First-principles data

Calculations on SrLa2Al2Ge4 [#1] (Cm order) with hybrid DFT (HSE06) yield an average DOS within approximately ±0.4 eV of the Fermi level of 0.335 states/eV per atom. With DFT-PBEsol, we obtain for MoCu3RuNi3 [#39] an average DOS within approximately ±0.4 eV of the Fermi level of 1.037 states/eV per atom and a relative energy E_rel (reference: Pmm2 ordering) of -45.71 meV atom⁻¹.